When Pd incorporated on the Hg sublattice (PdHg) in wurtzite-stannite Cu2HgSiS4 (1 of 4 replaced) is calculated with PBEsol+DMFT, the largest lasting moment of a d shell in the paramagnet is 0.082 μB and the largest instantaneous moment of a d shell is 0.521 μB. When the strontium magnesium tin nitride SrMg3SnN4 (Cm) is calculated with PET-OMAD-S (machine-learned potential), the shear modulus (Hill average) is 45.49 GPa, the Young's modulus (Hill average) is 118.4 GPa, the Poisson's ratio (Hill average) is 0.301, the longitudinal speed of sound in a polycrystal is 6.037 km/s, the transverse speed of sound in a polycrystal is 3.218 km/s and the elastic Debye temperature is 443.2 K. We ran GGA-PBEsol on the (11-20) surface of Ca2Mg2Cu (R-3m) (7.8 Å film) and found that its surface energy is 0.7 J/m². We ran MACE-MPA-0 (machine-learned potential) on a neutral Zr self-interstitial (Zr_i) in potassium zirconium niobium oxide K3ZrNb2O9 (P-3m1) (30-atom cell, chemical potentials of the pure elements) and found that its formation energy is -3.4 eV. We ran WC on Ag incorporated on the vanadium sublattice (Ag_V) in tetragonal zircon BiVO4 (1 of 6 replaced) (remark: doubtful: the moment doesn't fit the electron count, so bands are partly filled on this k-mesh) and found that its net spin moment of the cell is 1.111 μB and its largest spin moment on one atom is 0.265 μB. When Sr incorporated on the La sublattice (SrLa) in La-Co-In compound LaCoIn5 (P4/mmm) (1 of 4 replaced) is calculated with HSE06 hybrid DFT (remark: doubtful), the substitution energy is 1.1 eV. We ran r2SCAN meta-GGA on the calcium rhodium silicide CaRhSi (P4/nmm) and found that its lattice constant a is 4.109 Å, its lattice constant c is 6.939 Å, its density is 4.848 g/cm³, its mean distance to the nearest neighbour is 2.638 Å and its shortest distance between two atoms is 2.417 Å. When Rb replacing K in rock-salt potassium hydride (1-in-16 replacement) is calculated with GGA-PBEsol, the substitution energy is 0.1 eV. When Ga incorporated on the As sublattice (GaAs) in palladium copper arsenide Pd4Cu3As (I4/mmm) (1 of 4 replaced) is calculated with PET-OMat-S (machine-learned potential), the substitution energy is -1.1 eV. We ran GGA-PBEsol on Ti3Ni3Ge2Si (P-62m) and found that its density of states within about 0.4 eV of the Fermi level is 0.713 states/eV per atom. When the (010) face of manganese titanium sulfide Mn2TiS4 (C2/m) (4.9 Å thick film) is calculated with r2SCAN meta-GGA (remark: doubtful), the surface energy is 0.7 J/m². When Al incorporated on the Sn sublattice (AlSn) (6-fold site) in Ni-Sn compound Ni3Sn2 (C2/m) (1 of 12 replaced) is calculated with r²SCAN-L (remark: doubtful: it includes the strain energy of another functional's geometry), the substitution energy is -0.6 eV. When a neutral Co-on-Ru antisite in TaNbRu4Co2 (P4/mmm) (32-atom cell) is calculated with r2SCAN meta-GGA, the density of states within about 0.4 eV of the Fermi level is 1.014 states/eV per atom. When Mo4Rh2AlNi (P4/mmm) is calculated with r2SCAN meta-GGA, the density of states within about 0.4 eV of the Fermi level is 0.710 states/eV per atom and the energy of mixing from Mo2RhAl and Mo2RhNi in the P4/mmm structure is -8.386 meV/atom. When the (100) face of calcium tin telluride CaSn2Te3 (Immm) (11.2 Å thick film) is calculated with HSE06 hybrid DFT, the ionization potential is 4.3 eV. We ran GGA-PBEsol on a (010)-oriented film of Sr-Mg-In compound SrMg5In6 (~7 Å thick ({110} of the parent tetragonal lattice)) and found that its density of states within about 0.2 eV of the Fermi level is 0.552 states/eV per atom.